Simulation summary

Compound, System, Functional, Remark, Result
"adsorbed WOCl3 on tetragonal WSi2(112) (Si termination, Si precoverage 14.5 nm⁻²)", lateral cell area: 1.24 nm², RPBE//rev-vdW-DF2, the same calculation in rev-vdW-DF2 missed its lab check on clean surfaces; the surface itself rearranges; the layer rearranges into a lower form than its reference; the search may have missed a lower arrangement of the layer, adsorption energy (negative if bound) -1.18 eV
Ti(CH3)2Cp2 adsorbed on N/Ti-terminated TiN(100), -, RPBE//rev-vdW-DF2, the same calculation in rev-vdW-DF2 missed its lab check, "adsorption energy (negative if bound) 0.29 eV; formation energy (against Ti(s), CH4(g) and H2(g)) 13.62 eV"
Ni(acac)2 adsorbed on Ni/Si-terminated NiSi(111) precovered with 5.2 Cl per nm², "1.54 nm² cell, acac: acetylacetonate", rev-vdW-DF2, "this method missed its lab check on clean surfaces; the layer rearranges into a higher form than its reference, and a lower one may exist; the search may have missed a lower arrangement of the layer", adsorption energy (negative if bound) -1.25 eV; change in adsorption energy from the clean surface (positive if weaker) 1.21 eV
HCl adsorbed on Al/Rh-terminated RhAl(110) precovered with 7.9 P per nm², 1.01 nm² cell, optB88-vdW//rev-vdW-DF2, the same calculation in rev-vdW-DF2 missed its lab check on clean surfaces; the layer has a lower arrangement that the search missed; the search may have missed a lower arrangement of the layer, adsorption energy (negative if bound) -0.43 eV
atomic I on Si-terminated Mo3Si(110) with 6.7 I per nm² preadsorbed, lateral cell area: 1.35 nm², r2SCAN+rVV10//rev-vdW-DF2, the same calculation in rev-vdW-DF2 missed its lab check on clean surfaces, adsorption energy (negative if bound) -1.48 eV; change in adsorption energy from the clean surface (positive if weaker) 1.07 eV
HCOOH on CH2CHCH2-precovered Rh(111) (3.0 CH2CHCH2/nm²), lateral cell area: 1.01 nm², rev-vdW-DF2, this method missed its lab check on clean surfaces, adsorption energy (negative if bound) -0.62 eV
SiH4* on Si-terminated IrSi(011) (b < a < c) at a preadsorbed Cl coverage of 8.9 nm⁻², lateral cell area: 1.57 nm², optB88-vdW//rev-vdW-DF2, the same calculation in rev-vdW-DF2 missed its lab check on clean surfaces, adsorption energy (negative if bound) -0.27 eV
MeOH adsorbed on β-Si3N4(0001) with 6.0 Si-H and 6.0 NH per nm², "coverage 0.67 per nm², intact", rev-vdW-DF2//r2SCAN+rVV10, not checked against measurements, adsorption energy (negative if bound) -0.47 eV